First-principles data

Calculations on the polar Pca2₁ phase of Hf₀.₅Zr₀.₅O₂ with 18.8 cat.% Ti (fully relaxed, one Hf₁₃Zr₁₃Ti₆O₆₄ special quasirandom structure (SQS), single-domain, x_1 along the long axis and x_3 along P, with P referenced to fluorite) with HSE06 hybrid DFT (remark: not checked against measurements) yield a piezoelectric constant d33,f of a clamped film (along c) of -7.62 pm/V.
Calculations on wurtzite GaN with B on 8.33% of the cation sites ((0001) film at 0% biaxial strain, one quasi-random Ga44B4N48 cell, single domain) with DFT-LDA (remark: the same calculation in r2SCAN+rVV10 missed its lab check) yield a piezoelectric constant d33,f of a clamped film (along its normal) of 1.61 pm/V.
With DFT (PBEsol), we obtain for Ca/Zr co-substituted wurtzite AlN with cation-site fractions of 8.33% Ca and 8.33% Zr ((0001) growth plane, -3% biaxial strain, one quasi-random Al₄₀Ca₄Zr₄N₄₈ simulation cell, free of domain walls) (remark: the same calculation in r2SCAN+rVV10 missed its lab check) a piezoelectric constant d33,f of a clamped film (along its normal) of 3.34 pm/V.
With DFT-LDA, we obtain for Ca/Si co-substituted wurtzite AlN with cation-site fractions of 8.33% Ca and 8.33% Si ((0001) growth plane, -3% biaxial strain, one quasi-random Al₄₀Ca₄Si₄N₄₈ simulation cell, free of domain walls) (remark: the same calculation in r2SCAN+rVV10 missed its lab check) a piezoelectric constant d33,f of a clamped film (along its normal) of 2.72 pm/V.
Calculations on HfO₂ in space group Pca2₁ (No. 29) (ε_biax = 0%, (001) film, monodomain, axes: 1 long, 3 along P (P = 0 in fluorite)) with DFT (PBEsol) (remark: not checked against measurements) yield a piezoelectric constant d33,f of a clamped film (along its normal) of -3.42 pm/V.
Calculations on polar orthorhombic (Pca21) Hf0.5Zr0.5O2 with Ti on 12.5% of the cation sites (stress-free, one quasi-random Hf14Zr14Ti4O64 cell, single domain, axis 1 the long one and 3 along the polarization as counted from fluorite) with DFT-LDA (remark: not checked against measurements; functionals disagree widely) yield a piezoelectric constant d33,f of a clamped film (along c) of -4.92 pm/V.
With DFT (PBEsol), we obtain for the polar Pca2₁ phase of Hf₀.₅Zr₀.₅O₂ with 6.25 cat.% Si (one Hf₁₅Zr₁₅Si₂O₆₄ quasi-random supercell as a single-domain (111) film, equibiaxial strain of 0%, Voigt axes set with 1 on the long axis and 3 on the polarization vector counted from the fluorite structure) (remark: not checked against measurements) a piezoelectric constant d33,f of a clamped film (along its normal) of -3.66 pm/V.
With DFT (PBEsol), we obtain for wz-AlN with a cation-site Gd concentration of 8.33% ((0001) growth plane, -3% biaxial strain, one quasi-random Al₄₄Gd₄N₄₈ simulation cell, free of domain walls) (remark: the same calculation in r2SCAN+rVV10 missed its lab check) a piezoelectric constant d33,f of a clamped film (along its normal) of 2.91 pm/V.
Calculations on vacancy-compensated Ca-doped Pca2₁ HfO₂, Ca on 6.25% of cation sites and vacancies on 3.12% of O sites (one Hf₃₀Ca₂O₆₂ quasi-random supercell as a single-domain (001) film, equibiaxial strain of -2%, Voigt axes set with 1 on the long axis and 3 on the polarization vector counted from the fluorite structure) with DFT (PBEsol) (remark: not checked against measurements) yield a piezoelectric constant d33,f of a clamped film (along its normal) of -1.52 pm/V.
With DFT-LDA, we obtain for the polar Pca2₁ phase of HfO₂ with 6.25 cat.% Si (one Hf₃₀Si₂O₆₄ quasi-random supercell as a single-domain (111) film, equibiaxial strain of 0%, Voigt axes set with 1 on the long axis and 3 on the polarization vector counted from the fluorite structure) (remark: not checked against measurements) a piezoelectric constant d33,f of a clamped film (along its normal) of -0.96 pm/V.
Calculations on wz-ZnO with a cation-site Ca concentration of 8.33% ((0001) growth plane, -2% biaxial strain, one quasi-random Zn₄₄Ca₄O₄₈ simulation cell, free of domain walls) with r2SCAN meta-GGA (remark: the same calculation in r2SCAN+rVV10 missed its lab check) yield a piezoelectric constant d33,f of a clamped film (along its normal) of 4.85 pm/V.
With r2SCAN+rVV10, we obtain for vacancy-compensated Sr-doped Pca2₁ Hf₀.₅Zr₀.₅O₂, Sr on 3.12% of cation sites and vacancies on 1.56% of O sites (one Zr₁₆Hf₁₅SrO₆₃ quasi-random supercell as a single-domain (111) film, equibiaxial strain of -1%, Voigt axes set with 1 on the long axis and 3 on the polarization vector counted from the fluorite structure) (remark: not checked against measurements) a piezoelectric constant d33,f of a clamped film (along its normal) of -3.26 pm/V.